Simulation summary

| Compound | Space group | System | Method | Calculated band gap [eV] | observed |
|---|---|---|---|---|---|
| ordered Sc0.6In0.4N | Immm, orthorhombic | - | DFT-PBEsol | 1.1 | - |
| LuInC3N6 | R3, rhombohedral | - | hybrid DFT (HSE06) | 3.7 | - |
| MgInBr2Cl | P4/mmm, tetragonal | ε_[110] = +1%, uniaxial | revM11 | 8.3 | - |
| CuCd2GaTe4 | I-4, tetragonal | - | hybrid DFT (HSE06) | 1.3 | - |
| NaTaN2 | I-42d | - | PBE0-1/3 | 5.1 | - |
| TaV3Pt4Al4 | P-43m, cubic | - | BEEF-vdW | 0.0 | - |
| In2BiSbS6 | Pmn21, orthorhombic | (100)-plane biaxial strain: +1.5% | DFT-PBEsol | 1.4 | - |
| InPd | P63/mmc, hexagonal | - | rev-vdW-DF2 | 0.0 | InPd (B2, Pm-3m): band gap 0 eV (a metal, no gap) |